Simulation summary

A (10$\bar{1}$)-oriented surface of Ga$_{2}$Ba$_{6}$O in P2$_{1}$/c (terminated by Ba over Ba and Ba) was studied in r2SCAN, where its directionally averaged tensile surface stress equals 0.8 N/m.

A (011)-oriented surface of Ba$_{3}$Si$_{4}$P$_{6}$ in P2$_{1}$/m (terminated by 2 Ba over Si) was studied in r2SCAN, where its directionally averaged tensile surface stress equals 0.1 N/m.

A (100)-oriented surface of Cr$_{2}$LaSi$_{2}$C in P4/mmm (terminated by a half layer of CrSi$_{2}$ over LaCrC) was studied in r2SCAN, where its directionally averaged tensile surface stress equals 0.7 N/m.

A (100)-oriented surface of sillenite-type Bi$_{12}$GeO$_{20}$ (terminated by a half layer of O over 2 O) was studied in r2SCAN, where its directionally averaged tensile surface stress equals -0.4 N/m.

Within r2SCAN, a (010)-oriented surface of In$_{9}$Ni$_{4}$Y$_{11}$ in Cmmm (terminated by 2 In over 2 Y) is found to have a directionally averaged tensile surface stress of 0.5 N/m.

Within r²SCAN+rVV10, the (10-17) surface of SbSiSe3 in R-3 (ending in Se over Se (out of SiSe), Si (out of SiSe), SbSe and Se) is found to have a directionally averaged tensile surface stress of 0.3 N/m.

The (100) surface of UAu2Al in Pnma (ending in 2 Au over Al) was studied in r2SCAN, where its directionally averaged tensile surface stress equals 1.6 N/m.

A (0001)-oriented surface of GaInTi$_{4}$N$_{2}$ in P$\bar{6}$m2 (terminated by a half layer of In over Ti) was studied in r2SCAN, where its directionally averaged tensile surface stress equals 3.7 N/m.

The (010) surface of CsB9H14 in P-1 (ending in H over BH2) was studied in r2SCAN, where its directionally averaged tensile surface stress equals 0.0 N/m.

The (10-11) surface of BaHgSn in P63/mmc (ending in half a plane of Ba over Hg) was studied in r2SCAN, where its directionally averaged tensile surface stress equals 0.5 N/m.

Within r2SCAN, a (11$\bar{2}$0)-oriented surface of SnPt$_{2}$Y in P6$_{3}$/mmc (terminated by SnPt2Y over SnPt2Y) is found to have a directionally averaged tensile surface stress of 1.4 N/m.

A (100)-oriented surface of lanthanum diselenide in P4/nmm (terminated by a half layer of LaSe$_{2}$ over LaSe$_{2}$) was studied in r²SCAN+rVV10, where its directionally averaged tensile surface stress equals 0.5 N/m.

Within r2SCAN, a (010)-oriented surface of Ga$_{2}$PdY in Cmcm (terminated by Pd over 2 Ga) is found to have a directionally averaged tensile surface stress of 0.8 N/m.

Within r2SCAN, a (107)-oriented surface of Cu$_{4}$La$_{3}$P$_{4}$O$_{2}$ in I4/mmm (terminated by Cu over O) is found to have a directionally averaged tensile surface stress of 1.0 N/m.

Within r2SCAN, a (100)-oriented surface of Al$_{5}$Ir$_{6}$Mn in Cmmm (terminated by Al5Ir6Mn over Al5Ir6Mn) is found to have a directionally averaged tensile surface stress of 4.4 N/m.

Within r²SCAN+U, a (111)-oriented surface of CrSc$_{2}$F$_{8}$ in C2/m (terminated by F over F and F) is found to have a directionally averaged tensile surface stress of 0.9 N/m.

Within r²SCAN+rVV10, a (110)-oriented surface of michenerite (PdBiTe) (terminated by Bi over BiPd$_{2}$Te) is found to have a directionally averaged tensile surface stress of 0.5 N/m.

The (101) surface of T′-La2PdO4 in I4/mmm (ending in half a plane of O over La) was studied in r2SCAN, where its directionally averaged tensile surface stress equals 0.1 N/m.

A (110)-oriented surface of Pt$_{6}$Ca$_{2}$B in Fm$\bar{3}$m (terminated by 2 Pt over Ca$_{2}$Pt$_{2}$B) was studied in r2SCAN, where its directionally averaged tensile surface stress equals 1.0 N/m.

A (100)-oriented surface of GaCu$_{2}$LaSr$_{2}$O$_{7}$ in Ima2 (terminated by a half layer of La over 2 O) was studied in r2SCAN (remark: The ionisation energy lies outside the usual range, so it may be wrong), where its directionally averaged tensile surface stress equals 0.2 N/m.

The (0001) surface of Ag3O in P-31m (ending in half a plane of O over 3 Ag) was studied in r2SCAN, where its directionally averaged tensile surface stress equals 1.1 N/m.

A (110)-oriented surface of NiNbB in Cmcm (terminated by Nb over Ni) was studied in r2SCAN, where its directionally averaged tensile surface stress equals 1.5 N/m.

Within r²SCAN+rVV10, a (001)-oriented surface of ordered In$_{0.5}$Al$_{0.5}$Sb in I$\bar{4}$2d (terminated by a half layer of Sb over InAl) is found to have a directionally averaged tensile surface stress of 0.7 N/m.

Within r2SCAN, a (11$\bar{1}$)-oriented surface of Ni$_{6}$Ba$_{8}$N$_{7}$ in C2/c (terminated by Ni (out of BaNi) over a half layer of Ba, Ba (out of BaNi) and N) is found to have a directionally averaged tensile surface stress of 0.6 N/m.